1. NaZnAsO4 [I-4, #82]: r2SCAN0 theoretical lowest direct bandgap 6.281 eV